Simulation summary

formula	functional	remark	result
gas-phase dissociative electron attachment e⁻ + Ta(OEt)4 → Ta(OEt)3 + OEt⁻	PBE0-D3(BJ)//ωB97X-D3(BJ)	not checked against measurements	minimum energy thermochemically required for the reaction at 0 K 2.29 eV
atomic Br adsorbed on Si-terminated tetragonal WSi2(112)	rev-vdW-DF2	-	smallest bond length between Br of the adsorbate and Si of the surface 2.28 Å